DFT results

[r²SCAN+rVV10] Ag₂BaSiTe₄ (I222, orthorhombic): energy of formation = -0.61 eV/atom
[r²SCAN+rVV10] cesium cadmium antimonide (CsCd₄Sb₃) (P4/mmm, tetragonal): energy of formation = -0.28 eV/atom
[r²SCAN] zinc uranium oxide (ZnUO₄) (Cmmm, orthorhombic): energy of formation = -2.71 eV/atom
[r²SCAN] rubidium iridium oxide (Rb₄IrO₄) (I4/m, tetragonal): energy of formation = -1.34 eV/atom
[r²SCAN+U] barium cerium oxide (BaCe₂O₄) (Pnma, orthorhombic): energy of formation = -3.55 eV/atom
[r²SCAN+rVV10] C₁₁H₁₈Cl₃N₃O₃ (Pc, monoclinic): energy of formation = -0.35 eV/atom
[r²SCAN] Mg₃Zn₂Ga₂ intermetallic (Immm, orthorhombic): energy of formation = -0.13 eV/atom
[r²SCAN+rVV10] lithium indium protactinium chloride (LiInPaCl₆) (P-31c, trigonal): energy of formation = -1.95 eV/atom